DFT results

| formula | symmetry | case | theory | remark | result |
|---|---|---|---|---|---|
| Cu2Te | Cmcm | - | HSE06+D3(BJ) | - | average DOS within approximately ±0.4 eV of the Fermi level 0.304 states/eV per atom |
| Pb3SnSeTe3 | P4mm | Sb(Te) (next to 6 Pb), 1 in 12 | mBEEF | - | calculated largest spacing between adjacent energy levels near the Fermi level 0.287 eV; calculated energy separation between the highest filled and lowest empty states 0.000 eV |
| Y2Sc4InN7 | R-3m | Cd(Sc) (site 2 of 2), 1 in 12 | HSE06 | - | calculated largest spacing between adjacent energy levels near the Fermi level 1.635 eV; calculated energy separation between the highest filled and lowest empty states 0.000 eV |
| Zr3SnN | Cmcm | O(N), 1 in 6 | r2SCAN | - | substitution energy -1.4 eV |
| CaHf4Zn5 | P4/mmm | (110) surface plane, 9.4 Å film | HSE06 | doubtful: it includes the strain energy of another functional's geometry | surface energy per unit area 1.5 J m-2 |
| KInAu2I4 | I222 | - | WC | - | calculated energy band gap 1.3 eV |
| Zr6Si2O15F | Cm | far pair | r2SCAN | - | shortest F–F distance 4.341 angstrom |
| LaPtAs | P63/mmc | Zn(As), 1 in 12 | r²SCAN+rVV10 | - | average DOS within approximately ±0.4 eV of the Fermi level 0.305 states/eV per atom |
| post-perovskite MgGeO3 | - | Co(Ge), 1 in 6 | r²SCAN+rVV10 | - | substitution energy 2.4 eV |
| Nb5Mo4Co | P4/mmm | (110) surface plane, 9.0 Å film | PET-OMat-S (machine-learned potential) | - | surface energy per unit area 2.4 J m-2 |
| LiAgCl2 | P-4m2 | S(Cl), 1 in 16 | PBEsol | - | M_tot per cell 1 Bohr magnetons; highest spin moment of any atom 0.329 Bohr magnetons |
| LiNbO3-type MgTiO3 | R3c | Ga substituting for Ti, 1 in 8 | mBJ | - | M_tot per cell 1 Bohr magnetons; highest spin moment of any atom 0.282 Bohr magnetons |
| Ba2Rh | P-3m1 | - | PET-MAD-S 1.6 (machine-learned potential) | - | lowest Γ-point phonon frequency excluding acoustic modes (imaginary reported as negative) 13.90 1/cm |
| Zr2AuAg | I4/mmm | (100) surface plane, 8.5 Å film | r2SCAN | doubtful | average DOS within approximately ±0.2 eV of the Fermi level 1.227 states/eV per atom |
| BaCaAl4O8 | Pm | - | DD-r²SCANH | - | strong-absorption edge at α = 10 × 10⁴ cm⁻¹ 8.201 eV; 589 nm reflectivity 6.540 %; refractive index n (λ = 589 nm) 1.687; extinction coefficient k at 589 nm 0.000; refractive index n (λ = 193 nm) 1.834; extinction coefficient k at 193 nm 0.000 |
| Rb3MnH5 | I4/mcm | V(Mn)⁰, 36-atom cell, from the pure elements | r²SCAN+rVV10 | not the ground state; doubtful: it includes the strain energy of another functional's geometry | formation energy E_f 1.3 eV |
| Rh2Ga5 | P-1 | V(Ga)⁰ (9-fold site), 28-atom cell, Rh-rich | PBEsol | - | formation energy E_f 1.0 eV |
| Na4GeO4 | P-1 | H(O) (site 2 of 4), 1 in 16 | HSE06 | - | substitution energy 5.6 eV |
| MgZnO2 | Pm | N(O) (site 2 of 6), 1 in 16 | LDA | - | M_tot per cell 1 Bohr magnetons; highest spin moment of any atom 0.759 Bohr magnetons |
| La3Ir | Pnma | (100) surface plane, 11.0 Å film | HSE06 | - | average DOS within approximately ±0.2 eV of the Fermi level 0.950 states/eV per atom |
| HfNiSi2 | P4/nmm | Zn(Ni), 1 in 8 | HISS | - | average DOS within approximately ±0.4 eV of the Fermi level 0.385 states/eV per atom |
| WPt12 | Im-3 | - | EAM (force field) | - | lowest Γ-point phonon frequency excluding acoustic modes (imaginary reported as negative) 54.39 1/cm |
| Ag9Cu | P4/mmm | (101) surface, 11.3 Å film | BEEF-vdW | doubtful: it includes the strain energy of another functional's geometry | surface energy per unit area 0.9 J m-2 |
| Pt2NiGa | P4/mmm | Sn substituting for Ga, 1 in 8 | r2SCAN | - | average DOS within approximately ±0.4 eV of the Fermi level 0.512 states/eV per atom; spin polarization around the Fermi energy -47.44 %; highest spin moment of any atom 0.715 Bohr magnetons |
| Zr5TiZn4 | P4/mmm | (110) surface, 9.2 Å film | HSE06 | - | average DOS within approximately ±0.2 eV of the Fermi level 0.570 states/eV per atom |
| Sn2Ge3SeTe4 | Imm2 | (100) surface plane, 8.4 Å film | optPBE-vdW | - | calculated smallest direct gap 0.319 eV |
| Sr3Au4Al2 | C2/m | (010) surface plane, 9.1 Å film | PET-OMAD-S (machine-learned potential) | - | surface energy per unit area 0.8 J m-2 |
| Ti4TaN4 | I4/m | (100) surface plane, 13.3 Å film | HISS | - | calculated energy band gap 0.0 eV |
| Zr4Bi3 | I-43d | neutral Zr interstitial, 28-atom cell | r²SCAN+SOC | - | average DOS within approximately ±0.4 eV of the Fermi level 0.655 states/eV per atom |
| MgTe | R-3m | F(i)⁰, 28-atom cell, Mg-rich | SevenNet-0 (machine-learned potential) | doubtful: it includes the strain energy of another functional's geometry | formation energy E_f -3.9 eV |
| WMoS3Se | P2/m | - | LAK | doubtful | average electron effective mass 0.60 m₀ |
| Ti2Mo2Ru | I4/mmm | - | TM | - | average DOS within approximately ±0.4 eV of the Fermi level 0.560 states/eV per atom |